Crystal	Space group	Case	Functional	Remark	Result	experiment
Ta2CrMo2Fe	C2/m	-	MS1	doubtful: it includes the strain energy of another functional's geometry	heat of formation 0.07 eV/atom	-
ordered Cd0.75Zn0.25Te	Cm	-	HSE06	-	computed E_gap 1.70 eV	-
Ba2MgPd4Sb3	P-4m2	neutral antisite palladium on the antimony sublattice (4-fold site), 30-atom cell	r²SCAN	-	mean radial displacement of the defect's first coordination shell (positive outward) 0.059 Å; max. displacement of host atoms 0.161 Å	-
MgTe	R-3m	neutral helium in an interstitial position, 28-atom cell, Mg-rich	r²SCAN+rVV10	doubtful: it includes the strain energy of another functional's geometry	formation energy 0.30 eV	-
La3Rh2CuIn3	P-62m	(10-10) surface, 19.5 Å film	r²SCAN+SOC	-	surface formation energy 1.06 J/m^2	-
Pd2Bi	P-62m	silver dopant on a palladium site (13-fold site), 1 in 18	r²SCAN	-	DOS near E_F (about ±0.4 eV) 0.476 states/eV per atom	-
4Hb-TaS2	-	gold dopant on a tantalum site (site 1 of 2), 1 in 12	r²SCAN+D3(BJ)	-	length of lattice vector a 3.361 Å; lattice parameter c 23.79 Å; average distance from the impurity site to the 6 nearest atoms 2.582 Å; volumetric strain based on volume per atom 1.621 %	-
CoSeS	P2_13	phosphorus dopant on a sulfur site, 1 in 8	r²SCAN	-	DOS near E_F (about ±0.4 eV) 0.708 states/eV per atom	-
ScGe2	C2/c	hafnium dopant on a scandium site, 1 in 10	SevenNet-0 (machine-learned potential)	-	energy of substitution 0.29 eV	-
PdGeBi	C2/m	-	optPBE-vdW	-	computed E_gap 0.00 eV	-
Ga5PAs2Sb2	I-4m2	(100) surface, 4.1 Å film	HSE06	-	surface formation energy 0.47 J/m^2	-
YHfP2	-	(11-20) surface slab, about 8 Å thick (on the ordered crystal's own axes)	HSE06	-	DOS near E_F (about ±0.2 eV) 0.315 states/eV per atom	-
ScAgF4	P21/c	(010) surface, 10.3 Å film	HISS	-	valence band maximum below the vacuum level 8.38 eV	-
Y2In4O9	Cm	-	SevenNet-l3i5 (machine-learned potential)	-	aggregate shear-wave velocity V_S 2.235 km/s; Debye characteristic temperature from elastic data 317.7 K	-
Cs2BrClF2	I4mm	neutral missing bromine atom, 30-atom cell, from the pure elements	AM05	doubtful: it includes the strain energy of another functional's geometry	formation energy 1.30 eV	-
rock-salt MgSe	-	calcium dopant on a magnesium site, 1 in 27	PET-OMat-S (machine-learned potential)	-	energy of substitution -1.35 eV	-
PbS (010)	P2_1/m	4.0 Å film	HSE06	-	electron affinity 2.84 eV	PbS (Fm-3m): electron affinity 4.6 eV (300 K)
TiGa2F8 (010)	C2/m	3.4 Å film	LDA	-	electron affinity 6.11 eV	-
PdSn2	Fm-3m	neutral antisite palladium on the tin sublattice, 24-atom cell	GGA-PBEsol	doubtful	DOS near E_F (about ±0.4 eV) 0.442 states/eV per atom	-
Mo2RhCo5	Amm2	-	GGA-PBEsol	-	length of lattice vector a 4.083 Å; b-axis lattice constant 5.151 Å; lattice parameter c 8.826 Å	-
TiNbC	R3m	(11-20) surface, 6.2 Å film	AM05	-	WF 2.82 eV	-
VOF (100)	Pnma	10.5 Å film	HSE06	-	average nearest-neighbor distance 2.017 Å; geometric slab thickness excluding atomic radii 9.268 Å; separation of the closest pair of atoms 1.949 Å	-
CdSnBi2	I-42d	-	r²SCAN	-	mean atomic volume 38.3 Å³ per atom	-
AgRh5Se8	F-43m	tellurium dopant on a selenium site (next to 4 Rh), 3.12% Te	r²SCAN	-	length of lattice vector a 10.46 Å; average distance from the impurity site to the 4 nearest atoms 2.603 Å; volumetric strain based on volume per atom 0.613 %	-